Simulation summary

formula  symmetry  functional  result
C8H8Cl2Pt  P21/c  r2SCAN+rVV10  nearest-neighbour C–H distance 1.08 angstrom; nearest-neighbour Pt–C distance 2.15 angstrom; nearest-neighbour Pt–Cl distance 2.31 angstrom
K3MnAs2O8  No. 12  r2SCAN+U  nearest-neighbour As–O distance 1.66 angstrom; nearest-neighbour Mn–O distance 1.96 angstrom; nearest-neighbour K–O distance 2.60 angstrom
Co2Y5Ge  No. 140  r2SCAN meta-GGA  NN Co–Co separation 2.25 angstrom; nearest-neighbour Y–Co distance 2.87 angstrom; nearest-neighbour Y–Ge distance 3.14 angstrom
HoMo2SbO9  C2/c  r2SCAN meta-GGA  nearest-neighbour Mo–O distance 1.73 angstrom; nearest-neighbour Sb–O distance 1.99 angstrom; nearest-neighbour Ho–O distance 2.29 angstrom
In2Ir2Mg  No. 71  r2SCAN meta-GGA  NN Ir–Ir separation 2.59 angstrom; nearest-neighbour Mg–Ir distance 2.64 angstrom; nearest-neighbour Ir–In distance 2.74 angstrom
InAgYSr  No. 216  r2SCAN meta-GGA  nearest-neighbour Sr–Ag distance 3.32 angstrom; nearest-neighbour Sr–In distance 3.32 angstrom; nearest-neighbour Y–Ag distance 3.32 angstrom
Ru2NiZr3  No. 123  r2SCAN meta-GGA  nearest-neighbour Zr–Ni distance 2.79 angstrom; nearest-neighbour Zr–Ru distance 2.82 angstrom
BiPd6Hf  No. 123  r2SCAN meta-GGA  nearest-neighbour Hf–Pd distance 2.79 angstrom; NN Pd–Pd separation 2.79 angstrom; nearest-neighbour Pd–Bi distance 2.85 angstrom
TiLiCs2F6  No. 12  r2SCAN+U  nearest-neighbour Ti–F distance 1.96 angstrom; nearest-neighbour Li–F distance 1.98 angstrom; nearest-neighbour Cs–F distance 3.15 angstrom
La4GeTe3  Cmmm  r2SCAN+rVV10  nearest-neighbour La–Ge distance 3.06 angstrom; nearest-neighbour La–Te distance 3.22 angstrom
Y2Zn3  Immm  r2SCAN meta-GGA  NN Zn–Zn separation 2.56 angstrom; nearest-neighbour Y–Zn distance 3.07 angstrom
ordered Ge0.5Si0.5O2  No. 82  r2SCAN meta-GGA  nearest-neighbour Si–O distance 1.62 angstrom; nearest-neighbour Ge–O distance 1.74 angstrom
C2H12Cl4N4O2OsS2  No. 81  r2SCAN+rVV10  nearest-neighbour H–Cl distance 2.40 angstrom
SnAu2Rb2S4  No. 2  r2SCAN+rVV10  nearest-neighbour Au–S distance 2.30 angstrom; nearest-neighbour Sn–S distance 2.40 angstrom; nearest-neighbour Rb–S distance 3.31 angstrom
PuCuCsTe3  No. 63  r2SCAN+rVV10  nearest-neighbour Cu–Te distance 2.60 angstrom; nearest-neighbour Pu–Te distance 3.01 angstrom; nearest-neighbour Cs–Te distance 3.77 angstrom
Zn3AuCa2  No. 69  r2SCAN meta-GGA  NN Zn–Zn separation 2.53 angstrom; nearest-neighbour Au–Zn distance 2.60 angstrom; nearest-neighbour Ca–Au distance 3.17 angstrom